Calculated properties

Formula & System & Functional & Remark & ¹¹⁵In quadrupolar coupling constant C_Q [MHz] \\
\hline
amorphous InGaZnO4 cooled from the melt at 270 K/ps & In atom (bonded to 4 O; 3.14 Å from the defect) at an O vacancy holding one H (charge +1; as H on metal; the missing O was bonded to 2 In and 2 Ga; nearest metals Ga at 1.8 Å, In at 2.1 Å, Ga at 2.3 Å, In at 2.5 Å and In at 3.6 Å) & LAK on r2SCAN geometries & such values missed their lab check, which had only other elements; a learned potential made the glass & 166 \\